Si(100)-(2×1), with one H on each dimer atom, etch step (*O)(*Si)(*SiH)SiF + HF(g) → (*Si)(*SiH)SiF2···*OH (HF adding across the Si-O back bond; O inserted in one of its back bonds), 1.18 nm² cell by transition-state theory on HSE06-D3(BJ)//r2SCAN+rVV10 with a ωB97M-V cluster correction (remark: r2SCAN+rVV10 missed its lab check on barriers) → log10 of the rate of crossing the barrier in s⁻¹ (from the gas at 1 Torr, per free site, 25 °C) -11.4, log10 of the rate of crossing the barrier in s⁻¹ (from the gas at 1 Torr, per free site, 250 °C) -5.4, log10 of the rate of crossing the barrier in s⁻¹ (from the gas at 1 Torr, per free site, 600 °C) -2.1, log10 of the rate constant of crossing the barrier in s⁻¹ (from the adsorbed state, 25 °C) -7.3, log10 of the rate constant of crossing the barrier in s⁻¹ (from the adsorbed state, 250 °C) 1.0, log10 of the rate constant of crossing the barrier in s⁻¹ (from the adsorbed state, 600 °C) 5.3
amorphous Ga2O3 (a-Ga2O3), O atom (bonded to 2 Ga at 1.79 Å), pristine, quenched model 2 by r2SCAN with semicore states (remark: such values missed their lab check; a learned potential made the glass; the sign means little, as η is near 1) → quadrupole coupling C_Q of ¹⁷O 4.63 MHz
one Pb atom on free-standing monolayer h-BN with a four-atom hole (one N and its three neighbours) by r2SCAN+rVV10 (remark: not checked against measurements; leaving the opening costs more) → barrier to pass through the sheet from where it lands 0.07 eV
CH3CHC(O)CHCCHCHC* dissociation into CH3CHC(O)CHC* and CHCHC* on Ru(0001) by rev-vdW-DF2 (remark: this method missed its lab check) → activation barrier from the adsorbed reactant 1.07 eV
methylated amorphous SiO2 (a model of SiOCH), with 2.8 Si-CH3 and 1.4 OH per nm², reaction O-H* + SiH3Cl → O-SiH3* + HCl, 1.45 nm² cell by r2SCAN+rVV10 (remark: not checked against measurements; one patch of a glass that a learned potential made; the slab may have a lower form) → reaction energy (from the separated reactants to the adsorbed products) -0.43 eV, reaction energy (from the separated reactants to the separated products) -0.17 eV, desorption energy of the gaseous product 0.25 eV
ZrAl3 [#139], stoichiometric compound, Al3Zr-type (D0_23) structure by PBEsol + transition-state theory with r2SCAN vibrations (remark: the same calculation in r2SCAN missed its lab check on diffusion in compounds; may not be converged with the cell's size; a lower path may exist) → Arrhenius activation energy at 300 °C of the net-transport (not tracer) diffusivity of Zr (along c) 5.34 eV, log10 of the net-transport (not tracer) diffusivity of Zr in cm²/s at 100 °C (along c) -71.6, log10 of the net-transport (not tracer) diffusivity of Zr in cm²/s at 300 °C (along c) -46.4, log10 of the net-transport (not tracer) diffusivity of Zr in cm²/s at 400 °C (along c) -39.4
a-InGaZnO (In:Ga:Zn = 5:1:3), Zn atom (bonded to 6 O at 1.98 to 2.43 Å), pristine, quenched model 1 by r2SCAN (remark: such values missed their lab check; a learned potential made the glass) → quadrupole coupling C_Q of ⁶⁷Zn -6.9 MHz, field-gradient asymmetry η 0.86
Hf0.5Zr0.5O2:Lu (Pca2₁, 12.5% cation-site substitution, 3.12% of O sites vacant for charge balance), σ = 0, single SQS configuration, Hf14Zr14Lu4O62 by r2SCAN+rVV10 (remark: not checked against measurements) → lattice constant a 5.243 Å, lattice constant b 5.067 Å, lattice constant c 5.112 Å
SiI2⁻ + F dissociation channel of electron attachment to an isolated SiFI2 molecule by CCSD(T)//ωB97X-D3(BJ) (remark: not checked against measurements) → thermochemical threshold energy at 0 K 2.90 eV
gaseous ZrI4, name: zirconium tetraiodide by PBE0-D3(BJ)//ωB97X-D3(BJ) (remark: not checked against measurements; probably a little low, as the bonds to iodine come out too short) → vertical electron affinity 1.69 eV, anion vertical detachment energy 2.16 eV
ThCr2Si2-type Co2ScSi2 by r2SCAN + Boltzmann transport (remark: this method missed its lab check) → phonon-limited resistivity at 295 K (along a) 18.7 μΩ cm, phonon-limited resistivity at 295 K (along c) 9.01 μΩ cm, phonon-limited resistivity at 295 K (averaged over directions) 13.8 μΩ cm
SiHOH* dissociation into OH* and SiH* on W(110) by RPBE//rev-vdW-DF2 → activation barrier from the adsorbed reactant 0.82 eV
bare Ru(0001) surface relative to the β-Si3N4(0001) surface with OH and NH densities of 6.0 and 6.0 nm⁻², initial uptake of (2,4-dimethylpentadienyl)(ethylcyclopentadienyl)ruthenium with no inhibitor, precursor gas at 10 Pa by transition-state theory on r2SCAN+rVV10 (no better than guessing on published processes) (remark: this method missed its lab check on sticking probabilities; first steps on ideal surfaces, not a film's selectivity; the slab has a lower form; this approach missed its lab check on selectivity; uptake on Ru(0001) may be too high) → log10 of the uptake rate on Ru(0001) over that on hydroxylated Si3N4 (150 °C) 13.3, log10 of the uptake rate on Ru(0001) over that on hydroxylated Si3N4 (250 °C) 10.4, log10 of the uptake rate on Ru(0001) over that on hydroxylated Si3N4 (350 °C) 8.4
hydroxylated α-Al2O3(0001) (15.3 bridging OH/nm²), band of the symmetric C-H stretch of CH3 bonded to Si (2 modes per cell) at the reacting site after the step O-H* + SiMe2(NMe2)2 → O-SiMe2(NMe2)* + HNMe2, in-plane cell area of 1.4 nm² by PBEsol (remark: not checked against measurements; the product may have lower forms) → infrared intensity (per cell, field normal to the surface) 0.7 km/mol
gas-phase dissociation AlMe3(SMe2)⁻ (in loosely held pieces) → AlMe2(SMe2) + CH3⁻ by ωB97M-V//ωB97X-D3(BJ) (remark: not checked against measurements) → dissociation energy at 0 K 3.98 eV
HfN [Fm-3m], O migration by the interstitial mechanism, at the highest saddle for diffusion in three dimensions, O next to 4 Hf and 2 N, host N displaced off the lattice sites by r2SCAN → shortest O-Hf distance 1.93 Å, shortest O-N distance 2.07 Å, distance of O from the nearest ideal N site (a vacated one) 1.12 Å, length of O's hop 2.26 Å
the aqueous cleavage of the Si-N bond of Si(NHSiH3)2(OH)-NHSiH3 (a cluster model of silicon nitride) by two HF, 3 further explicit waters, etchant at 1 mol/L, its parts already together, an alternative to the lowest path found, associative path by LC-ωPBE-D3(BJ)/SMD//B3LYP-D4 (remark: this method missed its lab check; the vibrations don't confirm a saddle; ωB97M-V's Si-N barriers are far below those from measured etch rates) → Gibbs energy barrier at 25 °C (largest rise from the reactants or any minimum reached first) 51.2 kJ/mol
amorphous TiO2 surface bearing 4.1 OH groups per nm², full inhibitor layer of pyridine (bound by pyridine + H* → C5H6N*), 1.46 nm² slab cell, inhibitor loading 1.4 molecules/nm² by HSE06-D3(BJ)//r2SCAN+rVV10 (remark: r2SCAN+rVV10 missed its lab check on layers' densities and losses; one more molecule would fit; one patch of a glass that a learned potential made) → mean reaction energy per molecule -1.37 eV, reaction energy of putting back the most weakly held molecule -1.12 eV
Hf0.5Zr0.5O2:La (Pca2₁, 6.25% cation-site substitution, 1.56% of O sites vacant for charge balance), (111)-oriented film, ε = +2% (biaxial), one Hf15Zr15La2O63 special quasirandom structure, monodomain, x1 along the long cell axis, x3 along P referenced to fluorite by PBEsol (remark: not checked against measurements) → elastic constant C11 270 GPa, elastic constant C22 333 GPa, elastic constant C33 338 GPa, elastic constant C23 107 GPa, elastic constant C13 78 GPa, elastic constant C12 96 GPa
FeSi-type AlPd by optB88-vdW//rev-vdW-DF2 (remark: counts from a falsely ferromagnetic state of an element) → formation energy -0.90 eV/atom; vs experimental value: AlPd (phase not stated): formation enthalpy = -185 kJ/mol
amorphous HfO2 surface bearing 6.7 OH groups per nm², reaction O-H* + HfCp(NMe2)3 → O-Hf(C5H5)(NMe2)2* + HNMe2 (HfCp(NMe2)3 = (cyclopentadienyl)tris(dimethylamido)hafnium) at a full inhibitor layer of methanethiol (bound by MeSH + OH* → CH3S* + H2O; 3.3 per nm²), A = 1.19 nm² per cell by ωB97M-V//r2SCAN+rVV10 (remark: not checked against measurements; one patch of a glass that a learned potential made) → reaction energy (from the separated reactants to the separated products) -0.78 eV
gas-phase fragmentation of the Sb(CF3)Cl2⁻ anion to SbCl2⁻ and neutral CF3 by ωB97M-V//ωB97X-D3(BJ) (remark: not checked against measurements; a ground state's spin is unsure) → dissociation energy at 0 K 2.42 eV
rutile TiO2 with 4 Ti replaced by In and 2 oxygen vacancies in a supercell of 8 formula units, lowest arrangement found, stress-free, space group Imma by r2SCAN+rVV10 (remark: not checked against measurements; the rutile cell is probably only metastable) → effective coordination number of Ti 4.5, largest displacement of Ti from its ideal site 0.22 Å, largest displacement of O from its ideal site 0.28 Å
hydroxylated bixbyite In2O3(111), with 3.4 bridging OH per nm², surface In atom (bonded to 5 O; 1.7 Å below the surface's top heavy atom; one of 3 alike) by r2SCAN ΔSCF on r2SCAN+rVV10 geometries → core-level In 3d5/2 binding-energy shift (relative to the substrate's own line) 0.53 eV, initial-state part of the In 3d5/2 shift (relative to the substrate's own line) 0.49 eV, final-state (screening) part of the In 3d5/2 shift (relative to the substrate's own line) 0.04 eV